First-principles data

| crystal | space group | system | theory | remark | result |
|---|---|---|---|---|---|
| Pd3Au3Cu2 | #71 | (1 0 0) face, 3.9 Å thin film | rev-vdW-DF2 | - | density of states within about 0.2 eV of the Fermi level 0.635 states/eV per atom |
| Ti4AuZn | #123 | (1 1 0) face, 4.2 Å thin film | PBEsol | - | density of states within about 0.2 eV of the Fermi level 1.562 states/eV per atom |
| chalcopyrite AgGaS2 | I-42d | Zr substituting for Ga, 10% Zr | r²SCAN | - | net spin moment of the cell 0.926 μB; largest spin moment on one atom 0.462 μB |
| TaW2MoS8 | #1 | neutral S vacancy (site 6 of 8), 24-atom supercell, referenced to the pure elements | LDA | doubtful: it includes the strain energy of another functional's geometry | defect formation energy 3.37 eV |
| K2MgCoH6 | #164 | (11-20) face, 8.6 Å thin film | HSE06 | - | theoretical band gap 0.00 eV |
| Mg4Sc5Ni | P4/mmm | - | SevenNet-0 (machine-learned potential) | doubtful: it relaxed to a cell whose proportions differ from the given one's by over 8% | bulk modulus 55 GPa |
| NbW2Mo8 | C2/m | - | r²SCAN | - | volume 15.9 Å³/atom |
| Ga3Al3N5P | Cm | C substituting for N (site 1 of 5), 1 in 15 | mBEEF | doubtful: it includes the strain energy of another functional's geometry | substitution energy 2.12 eV |